Within r2SCAN on r2SCAN+rVV10 geometries, reacted RuO4 (turned into CH3O4Ru (with CH3 from the slab, on Si)) on α-cristobalite SiO2(101) with OSiMe3 and OH coverages of 2.4 and 2.4 nm⁻² (0.61 nm⁻² coverage) (remark: one of several forms of this termination; other products may be lower) is found to have a change in the vacuum energy level from the adsorbate-free to the adsorbate-covered surface of 0.03 eV.
Within RPBE//r2SCAN+rVV10, the reaction Co(Me2amd)* + H(Me2amd)(g) → Co(Me2amd)2* + 0.5 H2(g) (Me2amd = N,N'-dimethylacetamidinate) at the added Co atom (originally bonded to 3 Co) on adatom-bearing Co(0001) (1.31 nm² supercell) (remark: not checked against measurements; a state may be metastable) is found to have a reaction energy of the ligand's uptake of -0.24 eV.
the gas-phase dissociative electron attachment e⁻ + AlH2(SMe) → AlH(SMe) + H⁻ was studied in r2SCAN-D4//ωB97X-D3(BJ) (remark: not checked against measurements), where its thermochemical threshold Eth(0 K) equals 2.71 eV.
The reaction SiH2Cl2(g) → SiHCl2* + H* (dissociative adsorption) at the two atoms of one dimer (bare Si and bare Si) on clean Si(001)-2×1 having a lone antimony atom in the subsurface position just under the site (2.36 nm² supercell) was studied in r2SCAN+rVV10 (remark: not checked against measurements), where its adsorption energy of the reactant before it reacts (negative values mean binding) equals -0.40 eV and its reaction energy ΔE, separated reactants → product equals -2.19 eV.
adsorbed CCC on the Si-terminated (011) surface of MnP-type RhSi (axis convention b < a < c) was studied in optB88-vdW//rev-vdW-DF2 (remark: the same calculation in rev-vdW-DF2 missed its lab check), where its ΔEf [CH4(g)/H2(g) reference] equals 6.44 eV.
the gas-phase dissociative ionization e⁻ + BiO → Bi⁺ + O + 2 e⁻ was studied in CCSD(T)//ωB97X-D3(BJ) (remark: not checked against measurements; an atom's spin-orbit lowering may be too small), where its thermochemical threshold Eth(0 K) equals 10.92 eV.
Within DFT-HSE06, the Al vacancy (V_Al) in θ-aluminium oxide (C2/m) (charge -2, spin 1/2, on the Al site with 4 O at a mean 1.77 Å, about Cs symmetry, nucleus: Al with 6 O at 1.84 to 1.96 Å, part of the defect, 3.55 Å from the atom with the most spin) (remark: the isotropic part lacks core polarization) is found to have a ²⁷Al Fermi contact coupling A_iso of -0.36 MHz and a ²⁷Al dipolar hyperfine coupling b (A∥ = a_iso + 2b) of 0.44 MHz.
Within B2GP-PLYP-D3(BJ)//ωB97X-D3(BJ), the gas-phase dissociative electron attachment e⁻ + V(O)H2 → VH2 + O⁻ (remark: not checked against measurements) is found to have a thermochemical threshold Eth(0 K) of 5.25 eV.